Relaxed structures from a DFT study of these cases:
- bulk polar (Pca21) Hf0.5Zr0.5O2; ordered alloy, stress-free
- bulk fcc Pt; stress-free
- a shorted capacitor of polar (Pca21) Hf0.5Zr0.5O2 (001) between Pt(110) electrodes; 8 cation planes thick, ordered alloy, fcc Pt strained to fit the film, abrupt single-domain model

They can include metastable forms, forms that only their symmetry keeps from distorting, and reference structures, such as a clean host or a free molecule. Many lattices were held, and may come from another functional. Learned potentials proposed many of the starting structures, and made any amorphous part.

A periodic stack of film and electrode (24 Hf, 95 O, 56 Pt and 24 Zr atoms), relaxed in r2SCAN+rVV10 with its third lattice vector free:
199
Lattice="5.2453 0 0 0.0046 15.1053 0 -2.0861 7.3406 31.7058" pbc="T T T"
Hf 5.044 4.814 0.036
Zr 2.425 7.708 -0.002
O 3.32 0.88 0.59
O 0.678 1.566 0.616
O 3.294 5.918 0.571
O 0.659 6.601 0.591
O 3.318 10.946 0.594
O 0.688 11.633 0.605
O 1.332 9.005 1.249
O 3.99 13.588 1.192
O 1.342 14.039 1.195
O 3.969 3.512 1.255
O 1.337 3.933 1.254
O 3.982 8.585 1.254
Hf 0.157 2.556 2.504
Zr 2.771 4.943 2.497
Hf 0.152 7.593 2.487
Zr 2.783 9.981 2.514
Hf 0.151 12.638 2.472
Zr 2.775 15.015 2.477
O 4.548 0.85 3.148
O 1.92 1.614 3.144
O 4.558 5.881 3.14
O 1.927 6.668 3.119
O 1.92 11.702 3.122
O 4.555 10.938 3.163
O 3.855 3.536 3.747
O 1.213 3.957 3.749
O 3.861 8.572 3.747
O 1.213 8.993 3.744
O 3.85 13.611 3.718
O 1.204 14.025 3.725
Zr 2.435 2.578 5.035
Hf -0.19 4.897 5.024
Zr 2.436 7.61 5.03
Hf -0.182 9.935 5.023
Zr 2.44 12.65 5.016
Hf -0.185 14.973 5.01
O 3.277 5.86 5.631
O 3.284 10.905 5.642
O 3.287 15.934 5.641
O 0.649 1.596 5.666
O 0.648 6.635 5.656
O 0.664 11.662 5.677
O 3.995 3.528 6.275
O 1.348 3.955 6.275
O 4 8.568 6.274
O 1.354 8.989 6.268
O 4.003 13.599 6.258
O 1.358 14.024 6.264
Hf 0.156 2.586 7.548
Hf 0.157 7.608 7.54
Zr 2.776 9.954 7.548
Hf 0.159 12.656 7.534
Zr 2.781 14.999 7.544
Zr 2.779 4.919 7.557
O 1.946 6.675 8.137
O 4.572 5.876 8.164
O 4.561 10.932 8.189
O 1.926 11.691 8.187
O 4.572 15.951 8.177
O 1.943 16.739 8.151
O 3.868 3.527 8.796
O 1.218 3.965 8.801
O 3.861 8.57 8.796
O 1.223 8.995 8.784
O 3.862 13.604 8.787
O 1.218 14.026 8.802
Hf -0.176 9.928 10.04
Zr 2.427 2.589 10.078
Hf -0.198 4.908 10.075
Zr 2.435 7.581 10.073
Zr 2.443 12.656 10.07
Hf -0.187 14.988 10.058
O 3.24 5.818 10.604
O 0.609 6.684 10.624
O 3.261 15.911 10.646
O 3.301 10.906 10.68
O 0.634 16.732 10.658
O 0.664 11.65 10.752
O 3.967 3.515 11.321
O 1.333 3.978 11.326
O 4.011 8.575 11.325
O 1.337 9.003 11.308
O 4.006 13.59 11.315
O 1.355 14.03 11.34
Zr 2.779 9.945 12.526
Zr 2.79 4.924 12.619
Hf 0.18 7.581 12.577
Hf 0.178 12.656 12.573
Zr 2.8 15.035 12.574
Hf 0.161 17.706 12.57
O -0.58 5.77 12.977
O 2.042 6.794 12.956
O -0.6 15.879 13.091
O 1.983 16.8 13.077
O 1.987 11.725 13.179
O -0.731 10.96 13.332
O 3.908 3.469 13.844
O 1.227 3.977 13.842
O 3.866 8.586 13.843
O 1.293 9.062 13.847
O 3.921 13.582 13.833
O 1.262 14.038 13.895
Hf -0.234 4.946 15.039
Zr 2.416 7.53 15.042
Hf -0.179 9.857 15.032
Zr 2.46 12.706 15.046
Hf -0.222 15.043 15.043
O 3.067 5.633 15.084
O 0.437 6.916 15.145
Zr 2.387 17.708 15.087
O 3.115 15.805 15.336
O 0.489 16.848 15.437
O 0.805 11.607 15.503
O 3.721 11.124 16.298
O 1.244 4.061 16.356
O 3.923 8.604 16.384
O 1.28 9.121 16.443
O 3.87 13.683 16.361
O 3.906 18.571 16.368
O 1.222 13.94 16.467
O -0.587 5.709 17.191
O 2.078 6.806 17.196
Hf -0.047 12.396 17.221
Hf 0.176 7.493 17.346
Zr 2.786 4.959 17.427
Zr 2.703 15.176 17.395
O 2.053 17.02 17.447
Hf 0.167 17.712 17.505
Zr 2.753 9.793 17.736
O -0.612 15.849 17.694
O 1.572 11.403 17.967
Pt -0.572 14.723 19.528
Pt -1.052 8.218 19.666
Pt 1.557 8.205 19.709
Pt -1.032 12.027 19.721
Pt -1.028 19.06 19.694
Pt 1.579 19.137 19.725
Pt 1.601 12.389 19.779
Pt 1.992 15.175 19.955
Pt 2.907 6.109 20.844
Pt 0.275 6.083 20.888
Pt 0.292 17.064 20.933
Pt 0.273 10.079 21.122
Pt 2.88 10.121 21.064
Pt 2.935 17.271 21.193
Pt 0.315 13.628 21.737
Pt 2.962 13.583 21.756
Pt -1.035 7.961 22.506
Pt 1.591 8.004 22.53
Pt -0.962 19.293 22.516
Pt 1.651 19.352 22.555
Pt -1.008 11.601 22.982
Pt 1.61 11.605 23.02
Pt -0.993 15.639 22.971
Pt 1.622 15.665 22.967
Pt 0.311 6.091 24.04
Pt 2.936 6.114 24.049
Pt 0.301 9.639 24.303
Pt 2.925 9.636 24.298
Pt 0.318 17.635 24.274
Pt 2.943 17.629 24.273
Pt 2.945 13.618 24.501
Pt 0.321 13.657 24.498
Pt 1.642 19.482 25.747
Pt -1.009 7.807 25.763
Pt 1.611 7.813 25.793
Pt -0.981 19.469 25.756
Pt -0.998 11.499 25.901
Pt 1.626 11.516 25.912
Pt -0.985 15.773 25.891
Pt 1.635 15.77 25.883
Pt 0.324 13.633 27.239
Pt 2.949 13.648 27.222
Pt 0.318 21.189 27.378
Pt 2.938 21.19 27.374
Pt 0.32 9.54 27.489
Pt 2.935 9.533 27.518
Pt 2.95 17.74 27.456
Pt 0.326 17.751 27.481
Pt 1.641 15.616 28.543
Pt -0.973 11.669 28.552
Pt 1.647 11.702 28.602
Pt -0.985 15.598 28.577
Pt -1.008 7.791 29.107
Pt 1.61 7.802 29.086
Pt -0.982 19.471 29.061
Pt 1.649 19.471 29.095
O -1.033 21.158 30.352
O 1.597 21.206 30.354
O 1.67 11.048 30.494
O -0.946 11.258 30.504
O 1.682 16.021 30.5
O -0.959 16.215 30.484
Zr 0.344 9.994 31.648
Hf 2.97 17.201 31.683
Zr 0.342 20.014 31.677
Hf 2.966 22.286 31.685
